Computed values

Formula & Space group & Functional & Computed band gap [eV] \\
\hline
TiSnGe₂O₈ & Cmmm & DFT-HSE06 & 3.55 \\